1. AuCuZn$_4$ (space group C2/m): PET-OMAD-S (machine-learned potential) volume 13.8 Å³ per atom
2. Y$_3$Ni$_4$Zn$_2$ (space group C2/m): DFT-PBEsol volume 16.6 Å³ per atom
3. NbWCo$_9$Cu (space group R3m): MS0 net magnetic moment μ 0.82 μ_B/atom
4. MnRhZn$_6$ (space group Fm$\bar{3}$m): DFT-PBEsol net magnetic moment μ 0.32 μ_B/atom
5. Hf$_2$TiVO$_8$ (space group Pmm2): hybrid DFT (HSE06) net magnetic moment μ 0.08 μ_B/atom
6. RaPtCl6 (space group R-3m): r²SCANh volume 26.6 Å³ per atom
7. MgCd$_2$Te$_3$ (space group Cc): EV93 CBM effective mass 0.15 mₑ
8. CrAg$_2$ (space group I4/mmm): rev-vdW-DF2 net magnetic moment μ 0.00 μ_B/atom
9. Cs2SnCl5Br (space group I4mm): DFT (LDA) (remark: doubtful) hole effective mass (harmonic mean over directions) 1.368 mₑ
10. GaB$_4$AsSb$_4$ (space group R3m): DFT (r2SCAN) density 5.876 g cm⁻³, mean distance to the closest neighbouring atom 2.251 Å, lattice parameter a 3.770 Å, lattice constant c 46.49 Å, ⟨d⟩ from the B site to its 4 NNs 2.284 Å
11. BaMg2LaMn (space group P4/mmm): BEEF-vdW volume 31.0 Å³ per atom
12. Ti$_5$S$_4$Se$_6$ (space group Cm), Cm-type order, 50% pairs of dissimilar atoms: r²SCAN+D3(BJ) volume 20.8 Å³ per atom